DFT results

compound	symmetry	case	functional	result
beta-Ga2O3	-	gallium-site lithium paired with an interstitial hydrogen atom, charge 0, spin 1/2, on the Ga site with 4 O at a mean 1.84 Å, about C1 symmetry, nucleus: Li with 4 O at 1.79 to 2.01 Å, part of the defect, 1.9 Å from the atom with the most spin	r2SCAN on HSE06 geometries	isotropic HFCC of ⁷Li -3.12 MHz; axial component b of the ⁷Li hyperfine tensor (A∥ = A_iso + 2b) 2.68 MHz; integrated spin magnetization in the atom's Voronoi volume -0.004 electrons
wurtzite AlN	P63mc	C on N's site next to Li on Al's site, charge -2, spin 1/2, about C3v symmetry, nucleus: Li with 3 N at 1.99 to 2.00 Å and 1 C at 2.21 Å, part of the defect, 2.21 Å from the atom with the most spin	r2SCAN on HSE06 geometries	isotropic HFCC of ⁷Li 5.61 MHz; axial component b of the ⁷Li hyperfine tensor (A∥ = A_iso + 2b) 4.41 MHz; ⁷Li quadrupole coupling constant (QCC) -0.26 MHz; integrated spin magnetization in the atom's Voronoi volume 0.074 electrons